Simulation summary

| Formula | Symmetry | Method | Result |
|---|---|---|---|
| C16H17BrClNO2 | P-1 | r2SCAN+rVV10 shifted to the HSE06 gap | long-wavelength refractive index 1.71; electronic contribution to the dielectric constant 2.92; index of refraction n for 589 nm light 1.74; long-wavelength birefringence 0.174; Δn at 589 nm 0.194; Abbe number (ν_d) 34 |
| orthorhombic francium lead oxide (Fr2PbO3) | Cmcm, #63 | r2SCAN shifted to the HSE06 gap | long-wavelength refractive index 1.99; electronic contribution to the dielectric constant 3.96; index of refraction n for 589 nm light 2.09; long-wavelength birefringence 0.030; Δn at 589 nm 0.045; direct-transition absorption onset at α = 1 × 10⁴ cm⁻¹ 2.74 eV |
| monoclinic cesium cerium holmium selenide (Cs2CeHo2Se6) | C2/m, #12 | r2SCAN+rVV10 shifted to the HSE06 gap | long-wavelength refractive index 2.29; electronic contribution to the dielectric constant 5.24; index of refraction n for 589 nm light 2.57; long-wavelength birefringence 0.209; Δn at 589 nm 0.423; direct-transition absorption onset at α = 1 × 10⁴ cm⁻¹ 2.35 eV |
| trigonal potassium lithium plutonium chloride (KLiPuCl6) | P-31c, #163 | r2SCAN+rVV10 shifted to the HSE06 gap | long-wavelength refractive index 1.71; electronic contribution to the dielectric constant 2.93; index of refraction n for 589 nm light 1.75; long-wavelength birefringence 0.045; Δn at 589 nm 0.055; Abbe number (ν_d) 25 |